Calculated properties

[r²SCAN] Zn4Co10MgSi5 (space group P4/mmm, tetragonal): shear modulus = 105 GPa, Young's modulus = 264 GPa
[r2SCAN+rVV10] Zn3SnPN5 (space group P21), (10-1) surface: surface energy = 1.85 J/m2
[r²SCAN] Na2Ta5N8 (space group P2/m): shear modulus = 121 GPa, Young's modulus = 298 GPa
[r²SCAN] cubic yttrium hydride oxide (space group F-43m, cubic): volume = 12.2 Å³/atom